Computed values

Crystal & Space group & Theory & Elastic constant (C44) [GPa] & Elastic constant (C55) [GPa] & Elastic constant (C66) [GPa] & Elastic constant (C15) [GPa] & Elastic constant (C25) [GPa] & Elastic constant (C35) [GPa] \\
\hline
monoclinic As1 Rh2 Sn1 & P2$_{1}$/m, No. 11 & DFT (r2SCAN) & 70.9 & 92.4 & 91.5 & 14.8 & 6.4 & -8.7 \\